Y5ZrSb6 [C2/m] by PBEsol => volume 28 Å3/atom
Ta2V2CN3 [P3m1], neutral H interstitial, 32-atom cell by optB88-vdW => mean density of states in a window of roughly ±0.4 eV centred on EF 0.629 states/eV per atom
In3Ga3Se5Te [P3m1], neutral antisite indium on the gallium sublattice (site 2 of 3), 48-atom host supercell, chemical potentials taken from the elemental phases by PBEsol+D3 (remark: doubtful: it includes the strain energy of another functional's geometry) => E_f 0.1 eV
β-bismuth iron oxide [Pnma] by HSE06 (remark: not the ground state) => lattice parameter along the a axis 5.673 angstrom, b-axis length 7.799 angstrom, c lattice constant 5.425 angstrom, density ρ 8.656 g/cm3, average nearest-neighbour interatomic distance 2.082 angstrom, closest atom–atom distance 2.031 angstrom [experimental value: BiFeO3 (R3c): density = 8.4 g/cm³]